Computed values

Within WC, InGa2BSb4 (space group P-4m2) (remark: doubtful: it includes the strain energy of another functional's geometry) is found to have an energy of formation of 0.14 eV per atom.
Ti3MoB4 (space group R-3m) was studied in RPA@r²SCAN, where its energy of formation equals -0.39 eV per atom.
Within DFT-HSE06, Ir6InAl (space group P4/mmm) is found to have an energy of formation of -0.17 eV per atom.
Within MACE-MPA-0 (machine-learned potential), orthorhombic Pb2Hg3S4Se (space group Imm2) is found to have an energy of formation of -0.21 eV per atom.
Within SevenNet-l3i5 (machine-learned potential), YGaPbSi (space group P4/mmm) is found to have an energy of formation of -0.33 eV per atom.
Within SevenNet-0 (machine-learned potential), rhombohedral Hg2Cd3Se3Te2 (space group R3m) is found to have an energy of formation of -0.41 eV per atom.
hexagonal intermetallic TaMoIr6 (space group P-6m2) was studied in OFR2 (remark: doubtful: it includes the strain energy of another functional's geometry), where its energy of formation equals -0.53 eV per atom.
Within MS1, Zn2AuAl (space group P4/mmm) is found to have an energy of formation of -0.10 eV per atom.
Within DFT-HSE06, orthorhombic Sn3N4 (tin nitride) (space group Pnma) is found to have an energy of formation of 0.42 eV per atom.
Within DFT-PBEsol, rhombohedral magnesium cadmium copper oxide (Mg2CdCu4O7) (space group R3m) is found to have an energy of formation of -1.15 eV per atom.
Within DFT-PBEsol, tetragonal intermetallic BaAuZn2Ga (space group I4mm) is found to have an energy of formation of -0.41 eV per atom.
rhombohedral Si7Ge2Sn5 (space group R3m) was studied in DFT-PBEsol, where its energy of formation equals 0.13 eV per atom.
kesterite copper zinc silicon sulfide was studied in WC, where its energy of formation equals -0.66 eV per atom.
Within r²SCAN+rVV10, monoclinic WOCl2 (tungsten oxydichloride) (space group C2/m) is found to have an energy of formation of -1.52 eV per atom. In experiments on WOCl2 (phase not stated), the formation enthalpy is -648 kJ/mol (298 K).
tetragonal intermetallic RhCo4 (space group I4/m) was studied in DFT-PBEsol, where its energy of formation equals 0.06 eV per atom.
rhombohedral Cd3Sn2S3Te2 (space group R3m) was studied in DFT-r2SCAN (remark: doubtful: it includes the strain energy of another functional's geometry), where its energy of formation equals -0.44 eV per atom.